Calculated properties

At the r2SCAN ΔSCF on r2SCAN+rVV10 geometries level, a surface Co atom (bonded to 9 Co, and to F of the adsorbate; 0.1 Å above the adsorbate-free surface's top heavy atom; one of 5 alike) beside the adsorbed product of the step MoF6 → MoF5* + F* on bare Co(0001) (coverage 1.19 per nm²) (remark: its lab check passed, but had no case like this; the product may have lower forms; about the mean of a spin-split line) shows a Co 2p3/2 relative binding energy (substrate line set to zero) of -0.06 eV, an initial-state term of ΔE_B(Co 2p3/2) relative to the substrate line of -0.12 eV and a final-state relaxation term in BE(Co 2p3/2) − BE(substrate Co 2p3/2) of 0.06 eV.

According to PBEsol ΔSCF on r2SCAN+rVV10 geometries, a surface Co atom (bonded to 7 Si, and to C of the adsorbate; 0.3 Å below the adsorbate-free surface's top heavy atom) beside intact adsorbed CO on bare CoSi2(111) slab whose topmost trilayer is Si–Co–Si (coverage 0.91 per nm²) (remark: its lab check passed, but had no case like this) has a Co 2p3/2 relative binding energy (substrate line set to zero) of 0.46 eV.